1. MnCo (Pm-3m), (111) surface, ending in Co over Mn and, on the other side, ending in Mn over Co: r2SCAN mean surface energy γ 2.72 J/m², isotropic part of the mean tensile surface stress -1.4 N/m
2. ScTeI (Pmmn): r2SCAN+rVV10 distance between the nearest scandium and iodine atoms 2.89 angstrom, distance between the nearest scandium and tellurium atoms 2.91 angstrom
3. dolomite-type BaTi(BO3)2 (R-3), oxygen vacancy: HSE06 (remark: further charges may be stable; The perfect crystal gains by a distortion that a defect or a carrier set off in another calculation, so it is probably unstable at 0 K, and these numbers are for the undistorted form) ε(2+/+) − Ev 3.30 eV, Ec − ε(2+/+) 0.94 eV
4. V2C (P-3m1), (0001) surface, ending in V over C: r2SCAN surface energy γ 3.0 J/m²